Compound & Space group & Theory & Volume per atom [Å3/atom] \\
\hline
SrZr3O6 & R32 & MACE-MPA-0 (machine-learned potential) & 13.6 \\